DFT results

1. amorphous InGaZnO$_{4}$, O atom (bonded to 2 Ga and 1 Zn; 3.04 Å from the defect) at interstitial H (charge -1; as H on metal; nearest metals Zn at 1.7 Å, Zn at 1.7 Å, In at 2.6 Å, Ga at 3.3 Å and Zn at 3.3 Å): LAK on r2SCAN geometries (remark: such values missed their lab check; a learned potential made the glass; usually not the lowest form at this charge) quadrupole coupling C_Q of ¹⁷O 4.99 MHz
2. a-InGaZnO (In:Ga:Zn = 3:1:2), O atom (bonded to 1 In, 1 Ga and 2 Zn; 2.86 Å from the defect) at an O vacancy (charge 0; the missing O was bonded to 1 In, 1 Ga and 2 Zn; nearest metals Ga at 1.8 Å, Zn at 1.9 Å, Zn at 2.4 Å, In at 2.5 Å and In at 3.4 Å): LAK on r2SCAN geometries (remark: such values missed their lab check; a learned potential made the glass) quadrupole coupling C_Q of ¹⁷O -2.72 MHz
3. amorphous In-Ga-Zn oxide (In:Ga:Zn = 1:1:2), O atom (bonded to 1 In and 3 Zn; 3.68 Å from the defect) at an O vacancy (charge +2; the missing O was bonded to 1 In, 1 Ga and 2 Zn; nearest metals Zn at 1.8 Å, In at 2.3 Å, Zn at 2.5 Å, Zn at 3.0 Å and Ga at 3.1 Å): r2SCAN meta-GGA (remark: such values missed their lab check; a learned potential made the glass; includes a lasting rearrangement of the glass) quadrupole coupling C_Q of ¹⁷O 2.24 MHz, field-gradient asymmetry η 0.46
4. amorphous Ga$_{2}$O$_{3}$, O atom (bonded to 3 Ga at 1.90 to 2.13 Å), defect-free, quenched sample 4: r2SCAN meta-GGA (remark: such values missed their lab check; a learned potential made the glass) quadrupole coupling C_Q of ¹⁷O 5.23 MHz, field-gradient asymmetry η 0.20
5. amorphous In-Ga oxide (In:Ga = 1:5), O atom (bonded to 3 Ga at 1.86 to 1.95 Å), defect-free, quenched sample 1: HSE06 on r2SCAN geometries (remark: such values missed their lab check; a learned potential made the glass) quadrupole coupling C_Q of ¹⁷O 6.29 MHz
6. amorphous Ga-Zn-O with Ga:Zn = 1:5, O atom (bonded to 1 Ga and 3 Zn; 2.68 Å from the defect) at an O vacancy holding two H (charge 0; as two H on metals; the missing O was bonded to 2 Ga and 1 Zn; nearest metals Ga at 1.7 Å, Zn at 1.9 Å, Ga at 2.9 Å, Zn at 3.4 Å and Zn at 3.6 Å): HSE06 on r2SCAN geometries (remark: such values missed their lab check; a learned potential made the glass; includes a lasting rearrangement of the glass) quadrupole coupling C_Q of ¹⁷O 4.37 MHz
7. a-InGaZnO (In:Ga:Zn = 2:1:1), O atom (bonded to 4 In; 3.79 Å from the defect) at an O vacancy holding one H (charge -1; as H on metal; the missing O was bonded to 3 In and 1 Zn; nearest metals In at 2.0 Å, In at 2.1 Å, Zn at 2.3 Å, In at 2.5 Å and Zn at 3.3 Å): r2SCAN meta-GGA (remark: such values missed their lab check; a learned potential made the glass; it may ionize in a larger cell; metals trap two of the electrons, and in HSE06 such forms are almost never as stable as charge +1; includes a lasting rearrangement of the glass; the sign means little, as η is near 1) quadrupole coupling C_Q of ¹⁷O 2.29 MHz, field-gradient asymmetry η 0.96
8. a-InGaZnO (In:Ga:Zn = 2:1:3), O atom (bonded to 2 In and 1 Ga; 3.10 Å from the defect) at an O vacancy (charge 0; the missing O was bonded to 2 In, 1 Ga and 1 Zn; nearest metals In at 1.9 Å, In at 2.2 Å, Ga at 2.4 Å, Zn at 3.0 Å and Zn at 3.4 Å): HSE06 on r2SCAN geometries (remark: such values missed their lab check; a learned potential made the glass; includes a lasting rearrangement of the glass) quadrupole coupling C_Q of ¹⁷O 5.02 MHz